Q: What does r2SCAN give for C(i) diffusion in tetragonal O2Ru (#136) (remark: not checked against measurements; run without spin, though r2SCAN would give the crystal moments; one hop wasn't confirmed by a DFT saddle, so a barrier may be higher)?
A: The migration barrier for diffusion along [001] (without zero-point energy) is 1.03 eV and the migration barrier for diffusion along [001] (with zero-point energy) is 1.00 eV.

Task: estimate the RPBE on rescaled r2SCAN geometries result for Ar(i) diffusion in tetragonal IrO2 (#136) (remark: not checked against measurements; the small cell strains the saddle, raising its energy).
Answer: migration barrier for diffusion along [001] (without zero-point energy) 0.19 eV and migration barrier for diffusion along [001] (with zero-point energy from r2SCAN) 0.17 eV

Task: estimate the r2SCAN+rVV10 on rescaled r2SCAN geometries result for O migration by the interstitial mechanism in NbN (P-6m2) (remark: not checked against measurements; a lower path may have been missed).
Answer: migration barrier for diffusion along [001] (without zero-point energy) 3.39 eV and migration barrier for diffusion along [001] (with zero-point energy from r2SCAN) 3.35 eV